First-principles data

HfIrZr (010) [Pnma]; DFT (r2SCAN) (remark: on (010), O next to Hf and Zr, H to Ir and Zr); energy of H2O's fragments side by side in r2SCAN: -3.72 eV
BaIr2O6 [P-31m]; DFT (r2SCAN); energy of formation: -1.4 eV/atom
TlTaWO6 [Ima2]; r2SCAN+rVV10; energy of formation: -2.5 eV/atom
K2Se2O7 [C2/c], gap: G0W0, wavelength: 589, thickness: 500; G₀W₀@r2SCAN; calculated band gap by G0W0 to which the spectrum is moved: 7.02 eV
GeTa [P2_13], H interstitial; DFT (r2SCAN); binding energy of one added H atom: 0.12 eV; volume that one added H atom takes up: 1.5 Å³; change of the cell's net moment with one H atom added: 0.00 μB
CuV2 (010) [P2_1/m]; DFT (r2SCAN); surface energy: 2.4 J/m2
AuInZr6 [Pm-3]; DFT (r2SCAN); calculated band gap: 0.0 eV
Al2InP3 (010) [Cc]; DFT (r2SCAN); surface energy: 0.9 J/m2
yttrium orthoscandate [Ibca]; hybrid DFT (HSE06); calculated band gap: 5.6 eV; vs expt.: YScO3 (phase not stated): band gap = 5.8 eV (film, co-sputtered on Ge)
HfTi2Al4 [I4/mmm]; DFT (r2SCAN); energy of formation: -0.4 eV/atom
Ag2GeS3 [Cc]; r2SCAN+rVV10; density: 5.06 g/cm³; energy above competing phases: -6 meV/atom; cohesive energy: 3.55 eV/atom; vs expt.: Ag2GeS3 (orthorhombic, Cmc21): density = 4.828 g/cm³ (calculated from lattice parameters, X-ray)
CdPt8 [I4/mmm]; DFT (r2SCAN); net moment: 0.0 μB/atom